{"formula": "amorphous InGaZnO4 cooled from the melt at 3 K/ps", "case": "O atom (bonded to 2 In and 2 Ga; 3.16 Å from the defect) at an O vacancy holding one H (charge -1; as H on metal; the missing O was bonded to 1 In, 1 Ga and 2 Zn; nearest metals Zn at 1.6 Å, Zn at 1.9 Å, Ga at 2.2 Å, In at 2.6 Å and Ga at 3.0 Å)", "xc": "r²SCAN", "remark": "such values missed their lab check; a learned potential made the glass; metals trap two of the electrons, and in HSE06 such forms are almost never as stable as charge +1", "nuclear quadrupole coupling constant C_Q of ¹⁷O [MHz]": -2.78, "EFG tensor asymmetry": 0.87}